Calculated properties

When monoclinic UAs2O6 in C2/m is calculated with r2SCAN+rVV10, the E_exf is 31.0 meV/Å^2, the E_exf is 88 meV per atom and the depth of the monolayer valence band maximum below the vacuum level is 7.05 eV.
When the monoclinic Cu3In2GaSe6(001) surface in C2 (Se-terminated, with CuIn beneath, from the bulk band edges) is calculated with HSE06 hybrid DFT, the electron affinity χ is 4.63 eV.